First-principles data

Task: estimate the DFT (r2SCAN) result for Ti4Fe8GeSi3 (R-3m).
Answer: mean Bader atomic volume of titanium 8.5 Å³, mean Bader atomic volume of iron 12.1 Å³, mean Bader atomic volume of germanium 13.8 Å³ and mean Bader atomic volume of silicon 12.6 Å³

Task: estimate the DFT (r2SCAN) result for PdAg2Au (F-43m).
Answer: mean Bader atomic volume of palladium 16.5 Å³, mean Bader atomic volume of silver 15.8 Å³ and mean Bader atomic volume of gold 18.9 Å³

Task: estimate the DFT (r2SCAN) result for Cr2PdAu6 (C2/m).
Answer: mean Bader atomic volume of chromium 11.3 Å³, mean Bader atomic volume of palladium 16.3 Å³ and mean Bader atomic volume of gold 18.6 Å³

Task: estimate the r2SCAN+rVV10 result for C15H17BrN2O4 (P2_1).
Answer: mean Bader atomic volume of carbon 8.8 Å³, mean Bader atomic volume of hydrogen 6.2 Å³, mean Bader atomic volume of oxygen 16.8 Å³, mean Bader atomic volume of nitrogen 12.1 Å³ and mean Bader atomic volume of bromine 38.0 Å³

Task: estimate the DFT (r2SCAN) result for Sr2Mg17 (R-3m).
Answer: mean Bader atomic volume of strontium 23.8 Å³ and mean Bader atomic volume of magnesium 20.9 Å³

Task: estimate the r2SCAN+U result for ZnCoO(PO4) (P-1).
Answer: mean Bader atomic volume of zinc 10.1 Å³, mean Bader atomic volume of cobalt 7.7 Å³, mean Bader atomic volume of phosphorus 2.8 Å³ and mean Bader atomic volume of oxygen 13.1 Å³

Q: What does DFT (r2SCAN) give for LiNdP4O12 (C2/c)?
A: The mean Bader atomic volume of lithium is 3.1 Å³, the mean Bader atomic volume of neodymium is 16.2 Å³, the mean Bader atomic volume of phosphorus is 2.8 Å³ and the mean Bader atomic volume of oxygen is 16.3 Å³.

Q: What does r2SCAN+rVV10 give for KLaHgBr6 (P-31c)?
A: The mean Bader atomic volume of potassium is 22.2 Å³, the mean Bader atomic volume of lanthanum is 21.8 Å³, the mean Bader atomic volume of mercury is 21.1 Å³ and the mean Bader atomic volume of bromine is 42.2 Å³.

Q: What does DFT (r2SCAN) give for Ti4Rh15Sn (P4/mmm)?
A: The mean Bader atomic volume of titanium is 8.9 Å³, the mean Bader atomic volume of rhodium is 15.6 Å³ and the mean Bader atomic volume of tin is 14.1 Å³.

Q: What does DFT (r2SCAN) give for Na2MoO2F4 (P2_1/c)?
A: The mean Bader atomic volume of sodium is 8.2 Å³, the mean Bader atomic volume of molybdenum is 8.9 Å³, the mean Bader atomic volume of oxygen is 18.9 Å³ and the mean Bader atomic volume of fluorine is 15.1 Å³.

Q: What does r2SCAN+rVV10 give for FrGdZnSe3 (Cmcm)?
A: The mean Bader atomic volume of francium is 42.0 Å³, the mean Bader atomic volume of gadolinium is 17.2 Å³, the mean Bader atomic volume of zinc is 14.4 Å³ and the mean Bader atomic volume of selenium is 37.1 Å³.

Q: What does r2SCAN+U+rVV10 give for KAgMn2Br6 (C2/c)?
A: The mean Bader atomic volume of potassium is 21.0 Å³, the mean Bader atomic volume of silver is 24.4 Å³, the mean Bader atomic volume of manganese is 15.3 Å³ and the mean Bader atomic volume of bromine is 39.7 Å³.

Task: estimate the DFT (r2SCAN) result for Mg8Al3 (P-1).
Answer: mean Bader atomic volume of magnesium 8.8 Å³ and mean Bader atomic volume of aluminum 53.8 Å³

Q: What does DFT (r2SCAN) give for W2Al5 (P4/mbm)?
A: The mean Bader atomic volume of tungsten is 27.0 Å³ and the mean Bader atomic volume of aluminum is 11.9 Å³.

Task: estimate the DFT (r2SCAN) result for YZr2 (Cmcm).
Answer: mean Bader atomic volume of yttrium 21.1 Å³ and mean Bader atomic volume of zirconium 28.8 Å³

Q: What does DFT (r2SCAN) give for FePd12Sn3 (P4/mmm)?
A: The mean Bader atomic volume of iron is 11.0 Å³, the mean Bader atomic volume of palladium is 16.1 Å³ and the mean Bader atomic volume of tin is 15.5 Å³.

Task: estimate the DFT (r2SCAN) result for CaPd6Bi6 (Immm).
Answer: mean Bader atomic volume of calcium 14.9 Å³, mean Bader atomic volume of palladium 19.2 Å³ and mean Bader atomic volume of bismuth 26.0 Å³

Q: What does DFT (r2SCAN) give for Zr18Co5Sn4 (Pm)?
A: The mean Bader atomic volume of zirconium is 18.1 Å³, the mean Bader atomic volume of cobalt is 22.0 Å³ and the mean Bader atomic volume of tin is 30.3 Å³.

Task: estimate the r2SCAN+rVV10 result for C12H32Br2CoO10 (P-1).
Answer: mean Bader atomic volume of cobalt 9.8 Å³, mean Bader atomic volume of hydrogen 5.5 Å³, mean Bader atomic volume of carbon 7.6 Å³, mean Bader atomic volume of oxygen 14.5 Å³ and mean Bader atomic volume of bromine 39.5 Å³

Q: What does DFT (r2SCAN) give for Pd2HfSb (P63/mmc)?
A: The mean Bader atomic volume of palladium is 18.8 Å³, the mean Bader atomic volume of hafnium is 14.5 Å³ and the mean Bader atomic volume of antimony is 21.7 Å³.

Task: estimate the DFT (r2SCAN) result for InS (I4/mmm).
Answer: mean Bader atomic volume of indium 19.3 Å³ and mean Bader atomic volume of sulfur 25.3 Å³

Q: What does DFT (r2SCAN) give for Zr4Rh7Si6 (Im-3m)?
A: The mean Bader atomic volume of zirconium is 12.8 Å³, the mean Bader atomic volume of rhodium is 17.6 Å³ and the mean Bader atomic volume of silicon is 14.2 Å³.

Q: What does r2SCAN+U give for Fe5Ti3O12 (P1)?
A: The mean Bader atomic volume of iron is 8.7 Å³, the mean Bader atomic volume of titanium is 7.0 Å³ and the mean Bader atomic volume of oxygen is 12.0 Å³.

Task: estimate the DFT (r2SCAN) result for Au4Zn5 (I4/mmm).
Answer: mean Bader atomic volume of gold 19.7 Å³ and mean Bader atomic volume of zinc 12.2 Å³